DFT results

According to hybrid DFT (HSE06), osmium substituting for aluminum in AlN (in its lowest form at each charge) (remark: not checked against measurements) has a change in formation energy at a hydrostatic volume change of -1.5% (charge -1, Fermi level at the valence band top) of 120 meV, a change in formation energy at a hydrostatic volume change of +1.5% (charge -1, Fermi level at the valence band top) of -119 meV, a change in formation energy at -2% biaxial strain in the (001) plane (charge -1, Fermi level at the valence band top) of 673 meV, a change in formation energy at +2% biaxial strain in the (001) plane (charge -1, Fermi level at the valence band top) of -694 meV, a change in formation energy at -1% strain under uniaxial stress along [100] in the most favourable orientation (charge -1, Fermi level at the valence band top) of 122 meV and a change in formation energy at +1% strain under uniaxial stress along [100] in the most favourable orientation (charge -1, Fermi level at the valence band top) of -131 meV.

At the scalar-relativistic r²SCAN level, a two-atom system of uncharged Na and Pd in free space (lowest electronic state found) shows an energy of the next electron configuration found above the lowest (0.2 Å apart) of 0.73 eV, an energy of the next electron configuration found above the lowest (0.25 Å apart) of 0.69 eV, an energy of the next electron configuration found above the lowest (0.3 Å apart) of 0.57 eV, an energy of the next electron configuration found above the lowest (0.35 Å apart) of 0.40 eV, an energy of the next electron configuration found above the lowest (0.4 Å apart) of 0.20 eV and an energy of the next electron configuration found above the lowest (0.45 Å apart) of 0.77 eV.

According to RPBE on r²SCAN geometries, the intrinsic-type stacking fault on the (111) plane of Ru (space group Fm-3m) (under 2% tensile biaxial strain in the plane) (remark: not checked against measurements) has a fault energy of -653 mJ/m².

At the rev-vdW-DF2//r²SCAN+rVV10 level, the reaction HfCp(NMe2)3 → C11H22HfN3* + H* (by C-H scission; HfCp(NMe2)3 = (cyclopentadienyl)tris(dimethylamido)hafnium) at a full inhibitor layer of trimethoxy(phenyl)silane (bound by SiPh(OMe)3 → SiC9H13O3* + ½ H2; 1.3 per nm²) on clean W(110) surface (1.48 nm² cell) (remark: not checked against measurements; other bonds change too) shows a reaction energy (from the separated reactants to the adsorbed products) of -1.38 eV.

According to DFT (r2SCAN), fcc Rh(331) with a flat, clean surface (primitive surface cell) has a relaxation of the top interlayer spacing (negative if it contracts) of -9.3 %.

At the PBE0-D3(BJ) on r²SCAN+rVV10 geometries level, the reaction Si-O + HF → Si-F + H-O of one molecule with one Si-O bond in amorphous organosilicate dielectric (SiCOH) averaging 0.67 methyl groups per silicon atom (simulated as Si27C18O45H54) (at one 1.63 Å bond picked for a low transition state, with the attacked Si bonded to 3 O and 1 C, and the leaving O to 2 Si at an angle of 134° to the bond) (remark: barely checked against measurements; the glass is a bond-switching model; probably about 0.2 eV too low, to judge by coupled cluster on molecules; the highest of 2 saddles) shows a transition-state energy (relative to the free gas and the empty glass) of 0.69 eV and an activation barrier (from the molecule's lowest state beside the bond) of 1.07 eV.

At the r²SCAN+rVV10 level, wurtzite AlN co-doped with Ca (8.33% of cation sites) and Zr (8.33% of cation sites) ((0001) film at +3% biaxial strain, one quasi-random Al40Ca4Zr4N48 cell) shows a mean Bader charge of Al of 2.49 e, a mean Bader charge of Ca of 1.45 e, a mean Bader charge of Zr of 2.31 e and a mean Bader charge of N of -2.39 e.

According to hybrid DFT (HSE06), an interstitially incorporated O2 molecule in amorphous indium-zinc oxide (In:Zn molar ratio of 1:3) (at a site beside a void where it rests at charge 0 as a triplet O2 molecule, with O bonded to no metal, and O bonded to Zn at 2.27 Å, Fermi level at the conduction band minimum, against O2 gas) (remark: a learned potential made the glass; not checked against measurements, and a related check on crystals missed; without dispersion; one site in one model) has a formation energy (charge 0) of 1.49 eV and a formation energy (charge -1) of 0.54 eV.

According to PBEsol ΔSCF on r²SCAN+rVV10 geometries, a C atom (in C7H6O; bonded to H, O and C, and to O of the surface) of reacted benzaldehyde (inserted into a surface Si-O bond) on OH-terminated amorphous SiO2 (4.1 OH nm⁻²) (coverage 0.69 per nm²) (remark: not checked against measurements; one small patch, and a learned potential made the glass; the surface is metastable, as it has a lower form; other products may be lower) has a core-level C 1s binding-energy shift (relative to C bonded to H, O and C in gaseous benzaldehyde) of 0.96 eV.

According to transition-state theory with Eckart tunneling on ωB97M-V//ωB97X-D3(BJ), vapor-phase CH4 addition to WO2Cl2 producing W(CH3O)(OH)Cl2 (remark: not checked against measurements; needs a change of spin, so may be far slower; may be far slower at low pressure; a path in another spin may be far faster; strong spin-orbit coupling is left out) has a log10 of the rate constant in cm³ molecule⁻¹ s⁻¹ (100 °C, singlet path, high-pressure limit) of -67.5, a log10 of the rate constant in cm³ molecule⁻¹ s⁻¹ (200 °C, singlet path, high-pressure limit) of -56.0, a log10 of the rate constant in cm³ molecule⁻¹ s⁻¹ (300 °C, singlet path, high-pressure limit) of -48.4 and a log10 of the rate constant in cm³ molecule⁻¹ s⁻¹ (400 °C, singlet path, high-pressure limit) of -43.0.

According to LAK on r²SCAN geometries, a Zn atom (bonded to 4 O; 3.26 Å from the defect) at interstitial H (charge -1; as H on metal; nearest metals Ga at 1.5 Å, Ga at 2.7 Å, In at 2.8 Å, Ga at 3.0 Å and Ga at 3.0 Å) in amorphous In-Ga-Zn oxide (In:Ga:Zn = 1:2:1) (remark: such values missed their lab check; a learned potential made the glass; usually not the lowest form at this charge; includes a lasting rearrangement of the glass) has a quadrupole coupling C_Q of ⁶⁷Zn of 9.7 MHz.

At the LAK on r²SCAN geometries level, an O atom (bonded to 1 In, 1 Ga and 1 Zn at 1.84 to 2.05 Å) in amorphous In-Ga-Zn oxide (In:Ga:Zn = 5:1:6) (defect-free, quenched sample 3) (remark: such values missed their lab check; a learned potential made the glass) shows a quadrupole coupling C_Q of ¹⁷O of 4.33 MHz.

According to HSE06 on r²SCAN+rVV10 geometries, rock salt AlN with Y on 16.7% of the cation sites (stress-free, one quasi-random Al40Y8N48 cell) (remark: the same calculation in r2SCAN+rVV10 missed its lab check) has an energy relative to the wurtzite phase of 361.1 meV per formula unit.

At the DD-RSH-CAM level, a fluorine interstitial in trigonal Te (remark: a lower state may be missing; this method missed its lab check) shows a highest stable charge of 1 e and a lowest stable charge of -1 e.

At the r²SCAN+rVV10 with HSE06 band edges level, antimony substituting for germanium in cristobalite-like GeSe2 (space group I-42d) (remark: a charge may not be stable; this method missed its lab check on levels) shows a zero phonon line (electron capture at charge 0) of 1.25 eV, a relaxation energy (electron capture at charge 0) of 0.40 eV, a mean phonon energy (electron capture at charge 0) of 21 meV, a lower bound on the Huang Rhys factor (electron capture at charge 0) of 19.6, a classical barrier to nonradiative capture (electron capture at charge 0) of 0.44 eV and an emission width at 300 K (electron capture at charge 0) of 0.35 eV.

According to RPBE//rev-vdW-DF2, atomic B adsorbed on Mo(110) precovered with 10.7 F per nm² (1.12 nm² cell) (remark: the same calculation in rev-vdW-DF2 missed its lab check on clean surfaces; the layer has a lower arrangement that the search missed) has a formation energy (against BH3(g) and H2(g)) of -0.36 eV and a change in adsorption energy from the clean surface (positive if weaker) of 0.41 eV.

According to r²SCAN+rVV10, a substrate-free alpha-Al2O3 film (R-3c corundum) with (01-12) orientation and 8 layers of cations (indexed on a 4.8 × 4.8 × 13.0 Å cell, with 1 NH3 taken up on each face per 24 Å² cell) (remark: not checked against measurements) has a mean cation Bader charge in cation layer 1 (counted from the surface, mean of both faces) of 2.50 e, a mean cation Bader charge in cation layer 2 (counted from the surface, mean of both faces) of 2.51 e, a mean cation Bader charge in cation layer 3 (counted from the surface, mean of both faces) of 2.52 e and a mean cation Bader charge in cation layer 4 (counted from the surface, mean of both faces) of 2.52 e.

At the DFT (r2SCAN) level, heavily doped SiGe (F-43m) with 3.12% substitution of Ge by Al ([Al] = 7.3×10²⁰ cm⁻³) (ordered alloy, periodic array of neutral dopants, at the undoped r2SCAN lattice, no spin-orbit coupling) (remark: not checked against measurements) shows a calculated band gap of the undoped host of 0.774 eV.

At the HISS level, O-site vacancy in 1:1 In:Ga amorphous oxide (cation atomic ratio) (180-atom sample no. 3, Fermi level at the conduction band minimum, against ½O2) (remark: a learned potential made the glass; not checked against measurements; corrected for the glass's own relaxation) shows a formation energy at the most stable site (charge +2) of 2.73 eV.

According to HSE06 on r²SCAN geometries, an In atom (bonded to 6 O; 3.53 Å from the defect) at an O vacancy holding two H (charge 0; as two H on metals; the missing O was bonded to 2 In and 2 Ga; nearest metals Ga at 2.1 Å, In at 2.1 Å, Ga at 2.2 Å, In at 2.5 Å and Ga at 3.3 Å) in amorphous In-Ga oxide (In:Ga = 3:1) (remark: such values missed their lab check, which had only other elements; a learned potential made the glass) has a quadrupole coupling C_Q of ¹¹⁵In of -113 MHz.

According to harmonic transition-state theory on rev-vdW-DF2, the reaction Me-amd* + HCOOH* → HMe-amd* + HCOO* on Ir(111) (HMe-amd: N,N'-dimethylacetamidine, Me-amd: N,N'-dimethylacetamidinate) (remark: this method missed its lab check on barriers) has a log10 of the forward rate constant in s⁻¹ (200 °C, per site at unit coverages) of 8.5, a log10 of the forward rate constant in s⁻¹ (300 °C, per site at unit coverages) of 9.1, a log10 of the forward rate constant in s⁻¹ (400 °C, per site at unit coverages) of 9.5 and a log10 of the backward rate constant in s⁻¹ (300 °C, per site at unit coverages) of 7.6.

According to transition-state theory on r²SCAN+rVV10, the reaction SiH3Cl → SiH3* + Cl* on unpassivated, adsorbate-free p(2x2) Ge(100) with asymmetric surface dimers (1.28 nm² cell, gas at 10 Pa) (remark: this method missed its lab check on sticking probabilities; a lower path may exist) has a Arrhenius activation energy of the reaction from the adsorbed state (250 °C) of 0.25 eV, a log10 of the prefactor of the reaction from the adsorbed state in s⁻¹ (250 °C) of 11.4, a log10 of the rate constant of the reaction from the adsorbed state in s⁻¹ (250 °C) of 9.0, a log10 of the reverse rate constant in s⁻¹ (250 °C) of 0.2 and a log10 of the forward rate per site in s⁻¹, ignoring the reverse reaction (250 °C) of 1.6.

At the DFT (r2SCAN) level, an O atom (bonded to 4 In; to 3 In without the defect; 3.28 Å from the defect) at an O vacancy (charge 0; the missing O was bonded to 3 In; nearest metals In at 1.6 Å, In at 2.0 Å, In at 2.2 Å, Ga at 3.0 Å and Zn at 3.2 Å) in amorphous phase of In-Ga-Zn-O with 4:2:3 cation stoichiometry (remark: not checked against measurements; a learned potential made the glass; with the core hole its sign may differ) shows an initial-state O 1s binding-energy shift (relative to its element's mean in the defect-free film) of -0.33 eV and an initial-state O 1s binding-energy shift (relative to the same atom without the defect) of 0.26 eV.

According to DFT (r2SCAN), RuAl (space group Pm-3m) (under a constant hydrostatic pressure of 4 GPa, in tension along [100], other stresses relaxed, stress and strain counted from the hydrostatic state) has a transverse strain (along [010], at 1% tensile strain) of -0.3 %, a transverse strain (along [010], at 2.5% tensile strain) of -0.8 %, a transverse strain (along [010], at 5% tensile strain) of -1.5 %, a transverse strain (along [010], at 7.5% tensile strain) of -2.2 %, a transverse strain (along [010], at 10% tensile strain) of -2.8 % and a transverse strain (along [010], at 12.5% tensile strain) of -3.4 %.

At the scalar-relativistic ωB97M-V level, a two-atom system of uncharged Cs and La in free space (lowest electronic state found, relative to the separate atoms) (remark: not checked against measurements) shows an interaction energy (2.4 Å apart) of 2.587 eV, an interaction energy (2.6 Å apart) of 0.929 eV, an interaction energy (2.8 Å apart) of 0.135 eV, an interaction energy (3 Å apart) of -0.236 eV and an interaction energy (3.25 Å apart) of -0.448 eV.

At the DFT (r2SCAN) level, silicon substituting for indium in bixbyite In2O3 (space group Ia-3) (charge +1, S6 symmetry, atom: the defect's Si, with 6 O as neighbours) (remark: further local modes may be missing) shows a single-atom (Einstein) wavenumber (stiffest axis, with all other atoms held) of 428 cm-1, a single-atom (Einstein) wavenumber (middle axis, with all other atoms held) of 427 cm-1 and a single-atom (Einstein) wavenumber (softest axis, with all other atoms held) of 393 cm-1.

At the r²SCAN + T-matrix and Boltzmann transport level, Zn on Si's site in diamond cubic Si (space group Fd-3m) (charge -2, no free-carrier scattering, 1e20 defects/cm³) (remark: this method missed its lab check on dopants that give free carriers) shows a mean phonon-defect scattering rate (1 THz) of 0.099 ns⁻¹, a mean phonon-defect scattering rate (1.5 THz) of 0.65 ns⁻¹, a mean phonon-defect scattering rate (2 THz) of 3.5 ns⁻¹, a mean phonon-defect scattering rate (3 THz) of 240 ns⁻¹, a mean phonon-defect scattering rate (4 THz) of 120 ns⁻¹ and a mean phonon-defect scattering rate (6 THz) of 89 ns⁻¹.

At the r²SCAN+rVV10 level, the band of the rock of CH3 bonded to Si (the 2nd highest in wavenumber of 3 such; 2 modes per cell) at the reacting site after the step Si-H* + SiMe3(NMe2) → Si-SiMe3* + HNMe2 on 4H-SiC(0001), with one H on each top Si atom (1.0 nm² cell) (remark: not checked against measurements; the product may have lower forms) shows an infrared intensity (per cell, field normal to the surface) of 0.0 km/mol.

According to r²SCAN+rVV10//rev-vdW-DF2, the reaction 3 IrSi(s) + SiH3Cl(g) → 3/4 Ir4Si5(s) + 1/4 SiCl4(g) + 3/2 H2(g) (remark: not checked against measurements) has an electronic reaction energy of -0.61 eV, a reaction free energy with each gas at 1 bar (200 °C) of -0.86 eV, a reaction free energy with each gas at 1 bar (300 °C) of -0.91 eV and a reaction free energy with each gas at 1 bar (400 °C) of -0.95 eV.

At the ωB97M-V//ωB97X-D3(BJ) level, gaseous IrHF3 (name: trifluorohydridoiridium) shows a ground-state spin multiplicity of 2.

According to RPA@PBEsol//r²SCAN+rVV10, H2O on the bare, symmetric-dimer (2×1)-reconstructed diamond(100) surface (coverage 0.99 per nm², intact) (remark: this method missed its lab check; at best metastable, as a reacted form is lower in r2SCAN+rVV10) has an adsorption energy (negative if bound) of -0.15 eV.

At the PBE0-D3(BJ) on r²SCAN+rVV10 geometries level, one Ar atom in Si3N4 in non-crystalline form (at one cell's lowest site, centred 2.28 Å from the nearest atom of the undisturbed glass, closest contact Ar to N 2.54 Å) (remark: not checked against measurements; a learned potential made the glass) shows a solution energy (from the free gas, negative if bound) of 2.22 eV.